Zr₂PtSiGe (I4/m), using the Ti₂PtSiGe cell parameters | hybrid DFT (HSE06) | density of states within about 0.4 eV of the Fermi energy 0.294 states/eV per atom
scandium iron antimonide ScFeSb (P6₃mc), spin-paired calculation | DFT (r2SCAN) | density of states within about 0.4 eV of the Fermi energy 0.914 states/eV per atom
NbMoTe4 (P-3m1), +2% biaxial strain in the (0001) plane | hybrid DFT (HSE06) | density of states within about 0.4 eV of the Fermi energy 0.343 states/eV per atom
lead selenide Pb₅Se₆ (C2/m) | BLYP | density of states within about 0.4 eV of the Fermi energy 0.606 states/eV per atom
Hf5PbSe8 (C2/m), +2% biaxial strain in the (100) plane | DFT (LDA) | density of states within about 0.4 eV of the Fermi energy 0.506 states/eV per atom
TaW₃S₅Te₃ (P3m1), (0001) plane strained biaxially by -0.75% | DFT (r2SCAN) | density of states within about 0.4 eV of the Fermi energy 0.211 states/eV per atom
VPt2S2Se4 (P-3m1), spins ferromagnetic | r²SCAN+D3(BJ) | density of states within about 0.4 eV of the Fermi energy 0.427 states/eV per atom | spin polarization ratio near the Fermi energy 63.10 % | highest spin magnetic moment among all atomic sites 1.618 μB
lanthanum indium selenide LaInSe₂ (Pm) | DFT (PBEsol) | density of states within about 0.4 eV of the Fermi energy 0.092 states/eV per atom
platinum palladium selenide Pt₃PdSe₈ (R-3m) | r²SCAN-L | density of states within about 0.4 eV of the Fermi energy 0.150 states/eV per atom
SnTe2 (Pa-3) | AM05 (remark: doubtful) | density of states within about 0.4 eV of the Fermi energy 0.560 states/eV per atom
nickel vanadium oxide NiVO₄ (P2/c), P = 1.5 GPa | WC | density of states within about 0.4 eV of the Fermi energy 0.422 states/eV per atom | spin polarization ratio near the Fermi energy 40.26 % | highest spin magnetic moment among all atomic sites 0.700 μB
TaTi₄S₆Se₄ (P3m1), using the TaSn₄S₆Se₄ cell parameters | rev-vdW-DF2 | density of states within about 0.4 eV of the Fermi energy 0.614 states/eV per atom
strontium rhodium arsenide SrRhAs (P2₁3) | hybrid DFT (HSE06) | density of states within about 0.4 eV of the Fermi energy 0.224 states/eV per atom
Au₂CdGeTe₄ (Amm2) | hybrid DFT (HSE06) | density of states within about 0.4 eV of the Fermi energy 0.270 states/eV per atom
MnSiN2 (R-3m), on the lattice of MnCN2 | DFT (PBEsol) | density of states within about 0.4 eV of the Fermi energy 0.464 states/eV per atom | highest spin magnetic moment among all atomic sites 2.757 μB
Zr8Ir5RhMn2 (Cm) | HISS | density of states within about 0.4 eV of the Fermi energy 0.504 states/eV per atom | spin polarization ratio near the Fermi energy -3.68 % | highest spin magnetic moment among all atomic sites 4.084 μB
molybdenum palladium sulfide MoPdS₄ (P2₁/c) | DFT (PBEsol) | density of states within about 0.4 eV of the Fermi energy 0.546 states/eV per atom | modulus of rigidity (Hill average) 66.36 GPa | E_VRH 171.1 GPa | Poisson's ratio (Voigt–Reuss–Hill average) 0.289 | speed of sound (longitudinal, polycrystalline) 6.281 km/s | transverse wave speed cT in a polycrystalline solid 3.419 km/s
C₂H₁₀N₂Te₅ (P2₁2₁2) | LAK | density of states within about 0.4 eV of the Fermi energy 0.123 states/eV per atom
W-Mo-Cu-Co compound W₃MoCu₂Co₁₀ (P4/mmm) | DFT (r2SCAN) | density of states within about 0.4 eV of the Fermi energy 0.700 states/eV per atom | spin polarization ratio near the Fermi energy -21.11 % | highest spin magnetic moment among all atomic sites 1.610 μB
As2Ge3S3Te3 (R3m) | r²SCAN+rVV10 | density of states within about 0.4 eV of the Fermi energy 0.191 states/eV per atom
vanadium tin sulfide V₂Sn₃S₁₀ (C2/m) | r²SCAN+D3(BJ) | density of states within about 0.4 eV of the Fermi energy 0.451 states/eV per atom
Mg-Pd-Zn-Cd compound Mg₆Pd₈ZnCd (Cmmm) | DFT (r2SCAN) | density of states within about 0.4 eV of the Fermi energy 0.276 states/eV per atom
Ti-In compound Ti₇In₄ (R-3m), uniaxial strain ∥ [0001]: -0.5% | DFT (PBEsol) | density of states within about 0.4 eV of the Fermi energy 1.353 states/eV per atom | ΔE vs. the undeformed cell 0.320 meV/atom | uniaxial stress (tension positive) -1.031 GPa
niobium tin gold carbide Nb₈Sn₃AuC₄ (Imm2), P = 3 GPa | SG4 | density of states within about 0.4 eV of the Fermi energy 0.500 states/eV per atom
Cr-Rh-Ni compound CrRhNi₂ (I-4m2) | DFT (PBEsol) | density of states within about 0.4 eV of the Fermi energy 1.239 states/eV per atom | highest spin magnetic moment among all atomic sites 1.334 μB
Pt₃Ni₅Ge₃Si₅ (Cm), P = 9 GPa | DFT (PBEsol) | density of states within about 0.4 eV of the Fermi energy 0.291 states/eV per atom
V-Re compound V₉Re₄ (R-3m) | DFT (PBEsol) | density of states within about 0.4 eV of the Fermi energy 1.134 states/eV per atom
In₅AlP₅Bi (P3m1) | DFT (PBEsol) | density of states within about 0.4 eV of the Fermi energy 0.174 states/eV per atom
cobalt gallium carbide Co₅GaC₂ (Immm), (001) plane strained biaxially by +1% | DFT (PBEsol) | density of states within about 0.4 eV of the Fermi energy 0.870 states/eV per atom | highest spin magnetic moment among all atomic sites 0.865 μB | ΔE vs. the undeformed cell 2.022 meV/atom | direction-averaged in-plane stress σip (positive for tension) 3.239 GPa
L10 NiFe (P4/mmm), uniaxial strain ∥ [100]: -1.5% | DFT (r2SCAN) (remark: not the ground state) | density of states within about 0.4 eV of the Fermi energy 0.816 states/eV per atom | spin polarization ratio near the Fermi energy -3.40 % | highest spin magnetic moment among all atomic sites 2.924 μB; vs experiment: unstrained Fe0.5Ni0.5 (alloy, Fm-3m): ordered moment = 2.54 μB (single crystal, for Fe, 300 K, disordered, neutron scattering)
HfTiNi₂Cu₂In₂ (P-4m2), ordering with P-4m2 symmetry, 67% of pairs unlike | DFT (r2SCAN) | density of states within about 0.4 eV of the Fermi energy 0.741 states/eV per atom | relative energy vs. the P-4m2 ordering with 100% heteroatomic pairs 172.8 meV/atom
Mn-Cu-Al compound MnCu₁₄Al (P4/mmm) | hybrid DFT (HSE06) | density of states within about 0.4 eV of the Fermi energy 0.231 states/eV per atom | spin polarization ratio near the Fermi energy -2.35 % | highest spin magnetic moment among all atomic sites 4.394 μB